α-cristobalite SiO2(101) with 4.9 single silanols per nm², band of the bend of CH bonded to two C and O (mixed with the umbrella of CH3 bonded to C; 2 modes per cell) at the reacting site after the step O-SiMe3* + AlMe2(OiPr) → O-AlMe(OiPr)* + SiMe4 (earlier: SiMe3(NMe2) binds at O-H and loses NMe2 as HNMe2), 1.6 nm² cell by r²SCAN+rVV10 (remark: the product may have lower forms) => relative weight of the specified vibration in the band 65 %
hydroxylated α-Al2O3(0001) with a bridging OH density of 15.3 nm⁻², band of the rock of CH2 bonded to C and Ru (mixed with the bend of OH bonded to two Al; twist of CH2 bonded to C and Ru; the 3rd highest in wavenumber of 3 such; one mode per cell) at the reacting site after the step Ru(dmbd)(CO)3 → Ru(dmbd)(CO)2* + CO (dmbd = 2,3-dimethylbutadiene), 1.4 nm² surface cell by r²SCAN+rVV10 (remark: the product may have lower forms) => relative weight of the specified vibration in the band 29 %